Q: What does r2SCAN+rVV10 give for the reaction Hf(NMe2)4 → Hf(NMe2)3* + NMe2* (Hf(NMe2)4 = tetrakis(dimethylamido)hafnium) at a full inhibitor layer of (tert-butyl)(dimethylamino)dimethylsilane (bound by SiMe2(tBu)(NMe2) → SiC8H20N* + ½ H2; 2.0 per nm²) on bare tungsten(110) (in-plane cell area 1.48 nm²) (remark: the inhibitors move aside, over an unknown barrier)?
A: The q_Bader of the reacting W atom at the transition state is 0.21 e, the q_Bader of the reacting Hf atom at the transition state is 2.35 e and the q_Bader of the reacting N atom at the transition state is -1.15 e.